## α-cristobalite SiO2(101) with a single-silanol density of 4.9 nm⁻², band of the Si-O stretch of OH bonded to Si (mixed with the bend of OH bonded to Si; motion of the slab's own bonds; 5 modes per cell) at the reacting site before the step O-H* + Ru(EtCp)(dmpd) → O-Ru(EtCp)* + Hdmpd (dmpd = 2,4-dimethylpentadienyl), 1.6 nm² per periodic cell
PBEsol results
remark: not checked against measurements
integrated IR absorption intensity per cell, polarised along the surface normal: 300 km/mol

## otherwise H-covered Si(111), band of the scissor of SiH2 bonded to two Si (one mode per cell) at the reacting site after the step Si2H6(g) → Si2H5* + H* (at two neighbouring top atoms (bare Si and bare Si)), 1.2 nm² cell
rev-vdW-DF2 results
remark: not checked against measurements; the product may have lower forms
integrated IR absorption intensity per cell, polarised along the surface normal: 6.1 km/mol

## clean Ru(0001) surface, band of the rock of CH3 bonded to C (2 modes per cell) at the reacting site before the step Et* + H* → C2H6 (earlier: C2H6 dissociates at a bond to H), 1.0 nm² per periodic cell
PBEsol results
remark: not checked against measurements
integrated IR absorption intensity per cell, polarised along the surface normal: 1.0 km/mol

## amorphous InGaZnO4 slab bearing 6.9 OH per square nanometer of surface, band of the bend of OH bonded to Ga and Si (the higher in wavenumber of 2 such; one mode per cell) at the reacting site after the step O-SiH2(NHtBu)* + H2O → O-SiH2(OH)* + tBuNH2 (earlier: SiH2(NHtBu)2 binds at O-H and loses NHtBu as tBuNH2), 1.2 nm² per periodic cell
r²SCAN+rVV10 results
remark: not checked against measurements; one small patch, and a learned potential made the glass; the product may have lower forms
integrated IR absorption intensity per cell, polarised along the surface normal: 26 km/mol

## β-Si3N4(0001) functionalized with NH2 at 6.0/nm² and NH at 6.0/nm², band of the rock of NH2 bonded to Si (the highest in wavenumber of 3 such; one mode per cell) at the reacting site after the step N-H* + Hf(NEtMe)4 → N-Hf(NEtMe)3* + HNEtMe, 1.5 nm² per periodic cell
PBEsol results
remark: not checked against measurements; the product may have lower forms
integrated IR absorption intensity per cell, polarised along the surface normal: 1.9 km/mol